Q: What does r²SCAN+U+rVV10 give for Tl3FeI5 in P21/m?
A: The atomic volume is 37.0 A^3/atom.

Task: estimate the r²SCAN result for Ti3W4C5 in R-3m.
Answer: calculated density 11.60 g/cm^3, energy relative to competing phases 4 meV per atom, atomization energy per atom 7.57 eV atom⁻¹ and D(EF) 0.28 per eV per atom

Q: What does r²SCAN give for Ti3Mo in R-3m?
A: The incompressibility is 138 GPa.

Task: estimate the r²SCAN result for TiIrCu2 in P4/nmm.
Answer: calculated density 11.42 g/cm^3, atomization energy per atom 5.30 eV atom⁻¹ and D(EF) 0.50 per eV per atom

Task: estimate the r²SCAN result for MgBe8C3N2 in P-3m1.
Answer: formation energy per atom -0.61 eV atom⁻¹

Task: estimate the r²SCAN+rVV10 result for Zr(HPO4)F2 in C2/m.
Answer: net spin moment 0.00 Bohr magnetons per atom

Q: What does a learned potential, harmonic, on a structure that the potential relaxed and DFT didn't give for Na2BaSiO4 in I-42m?
A: The lowest Γ-point optical phonon frequency from a machine-learned potential (negative if imaginary) is 133 cm-1, the MLIP highest zone-center phonon frequency without the non-analytical correction is 868 cm-1, the lowest phonon frequency at cell-doubling wavevectors from a machine-learning potential (negative if imaginary) is 54 cm-1, the MLIP minimum phonon frequency ω_min (negative if imaginary, otherwise 0) is 0 cm-1, the maximum phonon frequency (machine-learning potential) is 960 cm-1 and the mean phonon frequency ⟨ω⟩ (MLIP) is 362 cm-1.

Task: estimate the r²SCAN+U result for perovskite TmVO3.
Answer: G 91 GPa and elastic modulus (E) 238 GPa

Task: estimate the r²SCAN result for AlGe3N5 in C2/m.
Answer: energy relative to competing phases 50 meV per atom

Task: estimate the PBEsol+DMFT at 600 K with a fixed double counting result for Co3Ni3C in P-3m1 (double counting: fixed, bands: pbesol, kelvin: 600).
Answer: DMFT magnetic-ion character of the band-edge states (lesser of the two edge values, 0 if there is no gap or a broad band defines it) 0.00 %

Q: What does r²SCAN+rVV10 give for a (0001) slab of Tl2Sb4S in R-3m?
A: The surface energy is 0.23 J m-2.

Task: estimate the r²SCAN result for BaCu3Ga5 in P21/m.
Answer: atomic volume 17.6 A^3/atom

Task: estimate the r²SCAN+rVV10 result for Ge2BN3Cl2 in P321 (no spin).
Answer: atomic volume 20.3 A^3/atom

Task: estimate the r²SCAN result for ZnScO2 in P21/c.
Answer: net spin moment 0.00 Bohr magnetons per atom

Task: estimate the r²SCAN result for LiGd2HI4 in Pmma.
Answer: incompressibility 27 GPa

Q: What does r²SCAN+rVV10 give for In2VAsSe6 in Imma (remark: the magnetic order is undecided)?
A: The net spin moment is 0.20 Bohr magnetons per atom.